Calculations on Mg incorporated on the Al sublattice (MgAl) in AlN (charge -1, atom: N with 3 Al at 1.84 to 1.85 Å and 1 Mg at 2.02 Å, 2.0 Å from the defect) with r²SCAN yield a Bader charge of N (ground state) of -2.37 e and a change in the Bader charge of N (from the perfect crystal) of 0.03 e.
Calculations on wurtzite Al0.67Sc0.33N doped with 16.7% Y on the cation sites ((0001) film, equibiaxial strain +2%, one SQS realization, cell contents Al24Sc16Y8N48) with r²SCAN+rVV10 yield a volume per cation site of 25.31 Å³, a c/a ratio of 1.396, a mean internal parameter u of 0.4253 and a mean in-plane stress (positive if tensile) of 3.9 GPa.
Calculations on the gas-phase reaction Zr(iBu)4 → ZrH(iBu)3 + Me2C=CH2 with transition-state theory on ωB97M(2)//PBE0-D3(BJ) (remark: not checked against measurements; the saddle lies below the separated products) yield a log10 of the high-pressure rate constant in s⁻¹ (200 °C) of 2.1, a log10 of the high-pressure rate constant in s⁻¹ (300 °C) of 4.0 and a log10 of the high-pressure rate constant in s⁻¹ (400 °C) of 5.4.
With r²SCAN+rVV10 on rescaled r²SCAN geometries, we obtain for the bound O–vacancy pair, with the vacancy on the Al site, in Mo3Al (space group Pm-3n) (remark: not checked against measurements) a log10 of the vacancies per host atom needed to trap half of the O (100 °C) of -24.7, a log10 of the vacancies per host atom needed to trap half of the O (400 °C) of -13.8 and a log10 of the vacancies per host atom needed to trap half of the O (800 °C) of -8.7.
With r²SCAN-D4/SMD//B3LYP-D4 with 12 explicit outer waters, we obtain for the aqueous equilibrium [In(H2O)6]³⁺ + CH4N2S ⇌ [In(CH4N2S)(H2O)5]³⁺ + H2O (ligand, in any protonation state: thiourea) (remark: the same calculation in ωB97M-V/SMD missed its lab check; the method's mean absolute error on like measurements is 1.9 log units; a structure keeps a stray imaginary mode) a log10 of the binding constant at 25 °C of 0.7.
Calculations on gaseous CH3NHCCH (at 10 Pa with 100 Pa N2 as the bath gas) with unimolecular rate theory on ωB97M-V//PBE0-D3(BJ) (remark: this method missed its lab check on main-group rates; faster routes may be missing) yield a log10 of an upper bound on the total one-step unimolecular decomposition rate in s⁻¹ (100 °C) of -21.3, a log10 of an upper bound on the total one-step unimolecular decomposition rate in s⁻¹ (200 °C) of -13.2, a log10 of an upper bound on the total one-step unimolecular decomposition rate in s⁻¹ (300 °C) of -8.0, a log10 of an upper bound on the total one-step unimolecular decomposition rate in s⁻¹ (400 °C) of -4.6 and a temperature at which an upper bound on the total one-step unimolecular decomposition rate reaches 0.01 s⁻¹ of 510 °C.
With r²SCAN+rVV10 with PBEsol's Born charges and ε∞, we obtain for oxygen-deficient Mg-doped rutile TiO2 (1 Ti-site Mg and 1 O vacancy in 8 f.u.) ((110) film, +2% biaxial misfit strain, most stable of the configurations tested, P1 phase, ideal rutile frame with a ≤ b, mechanically clamped single domain at 0 K) (remark: this method missed its lab check; for one orientation of the dopants; the cell is polar, so this may be a frozen ferroelectric's response; undoped rutile TiO2 comes out much too soft) a lowest principal static permittivity of 47.7, a middle principal static permittivity of 61.2 and a highest principal static permittivity of 215.
With r²SCAN-D4//ωB97X-D3(BJ), we obtain for the gas-phase oxidative addition MoCp2 + SiH4 → MoH(SiH3)Cp2 (remark: the same calculation in ωB97M-V missed its lab check on activation energies; part of the path wasn't followed, so the barrier may be higher) a transition-state enthalpy at 298 K (relative to the separated reactants, triplet path) of 28.2 kJ/mol.